Calculated properties

We ran r2SCAN on SnC3Si12 [Fmm2] (remark: doubtful: the cell and its end members may not have kept one structure) and found that its CSi3–SnSi3 mixing energy (P-4m2 endmembers as reference) is 107.3 meV/atom.
When Sn3CSi12 [Fmm2] is calculated with r2SCAN (remark: doubtful: the cell and its end members may not have kept one structure), the CSi3–SnSi3 mixing energy (P-4m2 endmembers as reference) is 37.61 meV/atom.
When SnCSi6 [I212121] is calculated with r2SCAN (remark: doubtful: the cell and its end members may not have kept one structure), the CSi3–SnSi3 mixing energy (P-4m2 endmembers as reference) is 57.17 meV/atom.